First-principles data

- the reaction CC(C)O* → CCO* + C* on Mo(321): harmonic transition-state theory on r²SCAN+rVV10//rev-vdW-DF2 (remark: the same calculation in rev-vdW-DF2 missed its lab check on barriers) log10 of the forward rate constant in s⁻¹ (200 °C) 2.8, log10 of the forward rate constant in s⁻¹ (300 °C) 4.7, log10 of the forward rate constant in s⁻¹ (400 °C) 6.1, log10 of the backward rate constant in s⁻¹ (300 °C, per site at unit coverages) 0.9
- splitting of adsorbed CH into adsorbed carbon and adsorbed H on Si-terminated CoSi2(111): harmonic transition-state theory on RPBE//rev-vdW-DF2 (remark: the surface itself rearranges) log10 of the forward rate constant in s⁻¹ (200 °C) 0.7, log10 of the forward rate constant in s⁻¹ (300 °C) 3.0, log10 of the forward rate constant in s⁻¹ (400 °C) 4.6, log10 of the backward rate constant in s⁻¹ (300 °C, per site at unit coverages) 7.4
- H2O2* + Cl* → OOH* + HCl* on Rh(111): harmonic transition-state theory on optB88-vdW//rev-vdW-DF2 (remark: the same calculation in rev-vdW-DF2 missed its lab check on barriers; only an estimate, as no saddle converged) log10 of the forward rate constant in s⁻¹ (200 °C, per site at unit coverages) 2.7, log10 of the forward rate constant in s⁻¹ (300 °C, per site at unit coverages) 4.7, log10 of the forward rate constant in s⁻¹ (400 °C, per site at unit coverages) 6.0
- SiF3CH3* dissociation to CH3* + SiF3* on Si-terminated MoSi2(112) (tetragonal phase): harmonic transition-state theory on rev-vdW-DF2 (remark: this method missed its lab check on barriers) log10 of the forward rate constant in s⁻¹ (200 °C) -4.9, log10 of the forward rate constant in s⁻¹ (300 °C) -2.0, log10 of the forward rate constant in s⁻¹ (400 °C) 0.0, log10 of the backward rate constant in s⁻¹ (300 °C, per site at unit coverages) -8.7, log10 of the reaction probability per collision from the gas (300 °C) -15.2
- the reaction Al(CH3)2ClF* → Al(CH3)ClF* + CH3* on Al-terminated Al3Ti(110): harmonic transition-state theory on RPBE//rev-vdW-DF2 log10 of the forward rate constant in s⁻¹ (200 °C) -0.5, log10 of the forward rate constant in s⁻¹ (300 °C) 1.6, log10 of the forward rate constant in s⁻¹ (400 °C) 3.0, log10 of the backward rate constant in s⁻¹ (300 °C, per site at unit coverages) 1.7
- bond-breaking step that turns adsorbed CH3CHCH2 into adsorbed CH3CHCH plus hydrogen adatom on Hf/N-terminated HfN(100): harmonic transition-state theory on RPBE//rev-vdW-DF2 (remark: the program warned about an electronic state) log10 of the forward rate constant in s⁻¹ (200 °C) 4.1, log10 of the forward rate constant in s⁻¹ (300 °C) 5.7, log10 of the forward rate constant in s⁻¹ (400 °C) 6.9, log10 of the backward rate constant in s⁻¹ (300 °C, per site at unit coverages) 4.5, log10 of the reaction probability per collision from the gas (300 °C) -9.5
- surface reaction SiH2_ads → SiH_ads + H_ads on single-crystal W(110): harmonic transition-state theory on r²SCAN+rVV10//rev-vdW-DF2 (remark: the same calculation in rev-vdW-DF2 missed its lab check on barriers) log10 of the forward rate constant in s⁻¹ (200 °C) 12.8, log10 of the forward rate constant in s⁻¹ (300 °C) 12.8, log10 of the forward rate constant in s⁻¹ (400 °C) 12.8, log10 of the backward rate constant in s⁻¹ (300 °C, per site at unit coverages) 8.7
- CH3OH(ads) → CH2OH(ads) + H(ads) on Si-terminated RhSi(011) (MnP type, axes b < a < c): harmonic transition-state theory on r²SCAN+rVV10//rev-vdW-DF2 (remark: the same calculation in rev-vdW-DF2 missed its lab check on barriers) log10 of the forward rate constant in s⁻¹ (200 °C) -2.3, log10 of the forward rate constant in s⁻¹ (300 °C) 0.2, log10 of the forward rate constant in s⁻¹ (400 °C) 1.9, log10 of the backward rate constant in s⁻¹ (300 °C, per site at unit coverages) 2.0, log10 of the reaction probability per collision from the gas (300 °C) -7.4